First-principles data

Within r2SCAN, a P dopant on a Sn site (P_Sn) in strontium orthostannate (Sr2SnO4) (Cmce, orthorhombic) (1/4 substitution) is found to have an a-axis lattice constant of 5.643 Å, a cell parameter along the b axis of 12.57 Å, a lattice constant c of 5.685 Å, a mean dopant–neighbour distance over the 6 closest atoms of 1.780 Å and a relative variation of the volume per atom of -3.122 %.
Ruddlesden-Popper strontium orthotitanate(001) surface (6.3-Å-thick slab) was studied in PBEsol, where its electron affinity (EA) equals 2.14 eV.
Within PBEsol, Ba3SrPt4In8 (Cm, monoclinic) is found to have an enthalpy of formation of -0.67 eV atom⁻¹.
Within HSE06, NaAcPb2Se2S2 (Imm2, orthorhombic) is found to have an enthalpy of formation of -1.26 eV atom⁻¹.
An In dopant on a Ga site (In_Ga) (site 1 of 3) in Ga6AlP7 (I-4m2, tetragonal) (doped with 16.7% indium) was studied in r2SCAN, where its a-axis lattice constant equals 3.898 Å, its lattice constant c equals 38.70 Å, its mean dopant–neighbour distance over the 4 closest atoms equals 2.514 Å and its relative variation of the volume per atom equals 3.611 %.
Within PBEsol, a Nb dopant on a Mo site (Nb_Mo) in a sheet of ZnMoF6 (1/4 substitution) is found to have a net magnetic moment of the simulation cell (spin only) of 7 μB and a largest single-site spin moment (m_max) of 1.369 μB.
A (11-20) surface slab of ordered Ba0.8Ca0.2Te (thickness ≈ 10 Å, indexed as {110} in the underlying cubic cell, Sr substituted for the outermost Ba) was studied in PBEsol, where its electron affinity (EA) equals 2.81 eV.
Within r²SCAN+rVV10, neutral interstitial F (F_i) in Y3ScO6 (Cmc21, orthorhombic) (40-atom simulation cell, with respect to the elemental phases) is found to have a ΔEf of -1.17 eV.
Within DSH, Cs3CoH6 (Fm-3m, cubic) is found to have a computed width of the largest electronic gap close to EF of 5.556 eV and a computed energy gap between occupied and unoccupied states of 5.556 eV.
Hf2As (P-62m, hexagonal) was studied in PET-OMAD-S (machine-learned potential), where its cell volume per atom equals 18.7 Å^3/atom.
Within r²SCAN+SOC, Pb substituting for Ge in TiRh4Zn2Ge (P4/mmm) (1 in 4) is found to have a DOS near EF (about ±0.4 eV) of 0.337 states/eV per atom.
Neutral interstitial Ca (Ca_i) in Ca5SbP2 (I4/mcm, tetragonal) (32-atom simulation cell, with respect to the elemental phases) was studied in LDA (remark: doubtful: it includes the strain energy of another functional's geometry), where its ΔEf equals 1.78 eV.
Within r2SCAN, Ni3AgSn2Bi(010) surface (Cm, monoclinic) (8.3-Å-thick slab) is found to have a mean distance to the closest neighbouring atom of 2.548 Å, a film thickness measured between the outermost atomic centers of 6.531 Å and a min. internuclear distance of 2.396 Å.
Within r²SCAN-L, neutral interstitial N (N_i) in Hf8CN7 (P2/m, monoclinic) (calculated in a cell of 32 atoms) is found to have a DOS near EF (about ±0.4 eV) of 0.221 states/eV per atom.
Within r2SCAN, Mo2Co3Si4(010) surface (Imm2, orthorhombic) (11.6-Å-thick slab) is found to have a γ_surf of 2.41 J/m2.
Within HSE06, a (100) surface slab of Ag8Cu (thickness ≈ 9 Å, indexed as {731} in the underlying cubic cell, Zn substituted for the outermost Ag) is found to have a DOS near EF (about ±0.2 eV) of 0.234 states/eV per atom.